Crystal  Symmetry  Case  Method  Remark  Result
a-GaZnO (Ga:Zn = 5:1)  -  O atom (bonded to 2 Ga and 1 Zn; 2.37 Å from the defect) at an O vacancy holding one H (charge -1; as H on metal; the missing O was bonded to 3 Ga; nearest metals Ga at 1.3 Å, Ga at 2.0 Å, Ga at 2.4 Å, Ga at 3.0 Å and Ga at 3.5 Å)  HSE06 on r2SCAN geometries  such values missed their lab check; a learned potential made the glass; metals trap two of the electrons, and in HSE06 such forms are almost never as stable as charge +1  ¹⁷O C_Q 4.73 MHz
diamond cubic Si  Fd-3m  interstitial Be, in its lowest form at each charge  DD-r2SCAN  -  principal value of the isotropic elastic dipole tensor, P, for q = +2 and E$_F$ = E$_{VBM}$ (positive = expansive) 2.4 eV
a shorted capacitor of wurtzite Al0.67Sc0.33N (0001) on Pt(111) and under Al(111)  -  8 cation planes thick, ordered alloy with zigzag chains of the rarer cation, fcc Pt and fcc Al strained to fit the film, abrupt single-domain model, polarized away from the top interface, planes counted from the interface that the polarization points away from  r2SCAN+rVV10  not checked against measurements; an electrode reconstructed  layer-averaged cation Bader charge (cation layer 7) 2.22 e; layer-averaged cation Bader charge (cation layer 8) 2.18 e
InAs  F-43m  APB on (110), hole-doped to 2×10²⁰ free carriers/cm³, after lateral sliding from ideal registry  r²SCAN  not checked against measurements  fault energy per unit area 416 mJ/m²
alpha-quartz SiO$_2$  -  fluorine-arsenic pair (F$_{\mathrm{O}}$–As$_{\mathrm{Si}}$), charge 0, atom: O with 1 Si at 1.63 Å and 1 As at 1.79 Å, 1.7 Å from the defect  HSE06 ΔSCF on r2SCAN geometries  such values missed their lab check  O 1s BE shift vs. pristine crystal -0.76 eV
HF adsorbate on a fluorinated α-Al$_2$O$_3$(0001) slab, 15.3 bridging F atoms/nm²  -  molecular adsorption, coverage 0.73 nm⁻²  RPA+rSE@PBEsol//r2SCAN+rVV10  not checked against measurements  E$_{slab}$+ads − E$_{slab}$ − E$_{ads}$,free -0.13 eV
reaction Pt(MeCp)(CH2)(CH3)2* → Pt(MeCp)(CH3)2* + CH2* on Si-terminated PtSi(011) (axes b < a < c)  -  -  r2SCAN+rVV10//rev-vdW-DF2  this method puts whole depositions too far uphill  ΔE$_r$ (each adsorbed species calculated separately) -0.13 eV
gas-phase proton-transfer reaction MoO$_2$Br$_2$ + CH$_3$OH → MoO$_2$(CH$_3$O)Br + HBr  -  -  transition-state theory with Eckart tunneling on ωB97M-V//ωB97X-D3(BJ)  this method missed its lab check on rates  log10 of the bimolecular rate constant in cm³/(molecule·s) at 100 °C (high-pressure limit) -19.1; log10 of the bimolecular rate constant in cm³/(molecule·s) at 200 °C (high-pressure limit) -18.1; log10 of the bimolecular rate constant in cm³/(molecule·s) at 300 °C (high-pressure limit) -17.4; log10 of the bimolecular rate constant in cm³/(molecule·s) at 400 °C (high-pressure limit) -16.9
the gas-phase reaction GeMe3(NEt2) → GeMe3(NHEt) + C2H4  -  -  transition-state theory on PBE0-D3(BJ)  not checked against measurements  log10 of the high-pressure-limit rate constant in s⁻¹ at 200 °C -15.1; log10 of the high-pressure-limit rate constant in s⁻¹ at 300 °C -10.1; log10 of the high-pressure-limit rate constant in s⁻¹ at 400 °C -6.6
LiSr$_2$Ge$_3$  Pnnm  relaxed using the r2SCAN functional, c the shortest axis and b the longest  r²SCAN  -  ballistic-limit conductance per cross-sectional area, current crossing the (001) plane 0.265 ×10¹⁵ S/m²; ballistic-limit conductance per cross-sectional area, current crossing the (100) plane 0.107 ×10¹⁵ S/m²; ballistic-limit conductance per cross-sectional area, current crossing the (010) plane 0.0280 ×10¹⁵ S/m²; ballistic-limit conductance per cross-sectional area, current crossing the (110) plane 0.0801 ×10¹⁵ S/m²; ballistic-limit conductance per cross-sectional area, current crossing the (101) plane 0.249 ×10¹⁵ S/m²; ballistic-limit conductance per cross-sectional area, current crossing the (011) plane 0.247 ×10¹⁵ S/m²
a-In–Ga–Zn–O with cation ratio In:Ga:Zn = 1:3:2  -  O atom (neighbours Ga at 1.80 Å (which has 4 O), Ga at 1.83 Å (4 O), Ga at 2.34 Å (5 O); 2.99 Å from the defect) at an O vacancy (charge +2; the missing O was bonded to 1 Ga and 2 Zn; nearest metals Zn at 2.4 Å, Zn at 2.6 Å, Ga at 2.8 Å, Ga at 3.4 Å and Ga at 3.4 Å)  r2SCAN with a full core hole  such values missed their lab check; a learned potential made the glass  ΔE$_{onset}$ (O K-edge XAS, relative to the same atom without the defect) -1.23 eV; centre-of-gravity shift of the O K-edge absorption spectrum with respect to the same atom in the defect-free cell 0.01 eV
substitutional N at the O site in a-InGaZnO with In:Ga:Zn = 1:1:4  -  on a fourfold-coordinated O site with Zn (1.87, 1.92, 1.93 Å) and In (2.24 Å) neighbors in the pristine host  HSE06  a learned potential made the glass; not checked against measurements, and a related check on crystals missed; one site in one model  trap level E$_t$ − E$_v$ (1+/1−) 1.71 eV
the gas-phase dissociation OsH⁻ → Os + H⁻  -  -  ωB97M-V//ωB97X-D3(BJ)  not checked against measurements; a ground state's spin is unsure  reaction energy for dissociation at 0 K 2.58 eV
HfO$_2$  -  lattice O atom given an initial recoil energy, monoclinic baddeleyite structure, axes a < b < c, β = 99°, bonded to 3 Hf, 192-atom cell at 0 K, kicked along [-1 -0.35 0.36], 68° from pointing at a bonded neighbour, on a line that passes 0.8 Å from the Hf atom 3.5 Å ahead, one trajectory after a recoil of 35.7 eV  r²SCAN  not checked against measurements  stored energy E$_{stored}$ of the displacement damage after structural relaxation 5.06 eV
diamond (C)  -  oxygen-oxygen pair (O$_{\mathrm{C}}$–O$_{\mathrm{C}}$), global-minimum configuration found for each charge state  r²SCAN  -  lowest principal elastic dipole moment at charge +1 and E$_F$ = E$_v$ (positive sign: defect expands the lattice) -4.9 eV; elastic dipole tensor, middle principal component, q = +1, E$_F$ at VBM, positive if the defect expands the lattice 17.3 eV; maximum eigenvalue of the elastic dipole tensor P$_{ij}$ for q = +1 and E$_F$ = E$_{VBM}$ (positive = expansive) 25.3 eV
gas-phase reaction ZnH(OiPr) → ZnH(OH) + propene  -  -  ωB97M-V//PBE0-D3(BJ)  not checked against measurements  H$_{TS}$ − H$_{reactants}$ at 298 K, single step 254.1 kJ/mol; one-step Gibbs energy of the transition state relative to the reactants at 298 K and 1 bar 251 kJ/mol; one-step Gibbs energy of the transition state relative to the reactants at 500 K and 1 bar 248 kJ/mol; one-step Gibbs energy of the transition state relative to the reactants at 700 K and 1 bar 245 kJ/mol
gaseous trimethyl(pyrrolidino)silane (SiMe3(NC4H8))  -  C atom (bonded to 2 H, N and C; one of 2 alike), in the isolated-molecule limit  PBEsol ΔSCF on r2SCAN+rVV10 geometries  -  C 1s BE (vs. E$_{vac}$, one-point calibration to experiment) 291.04 eV; C 1s binding energy shift relative to C bonded to 4 H in gas-phase CH$_4$ 0.20 eV
a bilayer of MoSSe (Se-Mo-S from the bottom) on MoSe2 midway between AbA BaB and AbA CbC stacking  -  sites lettered from the bottom, anions in capitals, strained to a common lattice  optB86b-vdW  not checked against measurements  potential step (top vacuum minus bottom vacuum) -739.6 mV
a 4-atom Mo cluster on TiN(111), with a full layer of O in the places of the next N  -  lowest form found, unreacted with the surface  r2SCAN+rVV10  this method missed its lab check; an idealized termination  cluster binding energy per atom vs. separated adatoms on the surface (positive = bound) 0.67 eV; single-atom removal energy, referenced to an isolated adatom on the surface 1.50 eV; energy per atom relative to the bulk metal 2.66 eV; E$_{bind}$ per atom, free-atom reference (positive = stable) 3.32 eV; fragmentation energy into adsorbed clusters of 2 and 2 atoms 2.09 eV
cation-codoped polar orthorhombic HfO$_2$ containing Al (12.5% of cation sites) and Nb (12.5% of cation sites)  -  zero stress, single Hf$_{24}$Al$_4$Nb$_4$O$_{64}$ SQS, single domain, axis 1 ∥ long axis, axis 3 ∥ P (fluorite reference)  GGA-PBEsol  not checked against measurements  substrate-clamped piezoelectric response d33,f along c -7.00 pm/V
aqueous [CeF4(OH)(H2O)]²⁻  -  octahedral, doublet  ωB97M-V/SMD//B3LYP-D4 with no outer waters  -  orbital energy of the HOMO -7.118 eV; E$_{LUMO}$ (possibly a diffuse state) 0.614 eV; continuum solvation energy -906.1 kJ/mol; μ about the COM 8.87 D
rutile TiO$_2$ supercell (8 formula units) containing 1 interstitial H plus 1 Al substituting for Ti  -  coherent (101) epitaxy on MoO$_2$, most stable of the configurations tested, P1, ideal rutile setting, single-domain state at 0 K, strain held fixed  GGA-PBEsol  the same calculation in r2SCAN+rVV10 missed its lab check; for one orientation of the dopants; the cell is polar, so this may be a frozen ferroelectric's response; undoped rutile TiO2 comes out much too soft  average static permittivity ⟨ε$_s$⟩ 74.6; out-of-plane static dielectric constant 74.6; a-axis static dielectric constant 49.1; static dielectric constant along b 64.1; static ε$_r$ along c 111
wurtzite AlN with Sc on 29.2% of the cation sites  -  stress-free, one quasi-random Al34Sc14N48 cell  r²SCAN  -  longitudinal sound velocity v$_{33}$^D 9.17 km s⁻¹
InGaZnO$_4$  P2/m  hydrogen-vacancy pair (H$_{\mathrm{i}}$–Va$_{\mathrm{Ga}}$), Ga and Zn ordered in rows, charge -1, spin 1/2, about C1 symmetry, nucleus: Ga with 5 O at 1.86 to 2.18 Å, 1.89 Å from the atom with the most spin  HSE06  this charge is never the stable one; the isotropic part lacks core polarization  ⁶⁹Ga A-tensor eigenvalue of least magnitude -89.0 MHz; gallium-69 hyperfine parameter along the principal axis of second-strongest coupling -90.0 MHz; largest-magnitude principal value of the ⁶⁹Ga hyperfine tensor -92.2 MHz